Computed values

MnZnS₂ (#115)
functional: r2SCAN+rVV10
net spin moment: 0.00 μB/atom

PtLiSbS₃ (#19)
functional: r2SCAN+rVV10
net spin moment: 0.00 μB/atom

nowackiite (Zn₃Cu₆As₄S₁₂)
functional: r2SCAN+rVV10
net spin moment: 0.00 μB/atom

FeMg₂LiO₄ (#31)
functional: r2SCAN+U+rVV10
net spin moment: 0.00 μB/atom

NaKSb₂Se₄ (#1)
functional: r2SCAN+rVV10
net spin moment: 0.00 μB/atom

Hg₂AgTlAs₂Se₆ (#121)
functional: r2SCAN+rVV10
net spin moment: 0.00 μB/atom

MgPb₃S₄ (#139)
functional: r2SCAN+rVV10
net spin moment: 0.00 μB/atom

ordered Mg₀.₅Zn₀.₅Se (#31)
functional: r2SCAN+rVV10
net spin moment: 0.00 μB/atom

V₂LiKSi₄O₁₂ (#12)
functional: r2SCAN+U
net spin moment: 0.00 μB/atom

Be₂Nb₄C₅ (#164)
functional: DFT (r2SCAN)
net spin moment: 0.00 μB/atom

La4SbO3SeF (P2)
functional: DFT (r2SCAN)
net spin moment: 0.00 μB/atom

ZrSe₂ (#166)
functional: rev-vdW-DF2
net spin moment: 0.00 μB/atom

InAuZr (#216)
functional: DFT (r2SCAN)
net spin moment: 0.00 μB/atom

InTl₃Se₃ (#2)
functional: r2SCAN+rVV10
net spin moment: 0.00 μB/atom

Na5Mn2GaF12 (P-1)
functional: r2SCAN+U
net spin moment: 0.00 μB/atom

ZrNb2Sn (P42/mmc)
functional: DFT (r2SCAN)
net spin moment: 0.00 μB/atom

CuPdGe (#189)
functional: DFT (r2SCAN)
net spin moment: 0.00 μB/atom

Sc3MoN4 (Pm-3m)
functional: DFT (r2SCAN)
net spin moment: 0.00 μB/atom

Pt₂ZnTe₂ (#166)
functional: r2SCAN+D4
net spin moment: 0.00 μB/atom

BiMgBaH (#129)
functional: DFT (r2SCAN)
net spin moment: 0.00 μB/atom

HgRaKAs (#216)
functional: r2SCAN+rVV10
net spin moment: 0.00 μB/atom

MgGeSb₂ (#122)
functional: DFT (r2SCAN)
net spin moment: 0.00 μB/atom

WAl₆O₁₂ (#2)
functional: hybrid DFT (HSE06)
net spin moment: 0.00 μB/atom

Zn₂MgO₃ (#44)
functional: DFT (r2SCAN)
net spin moment: 0.00 μB/atom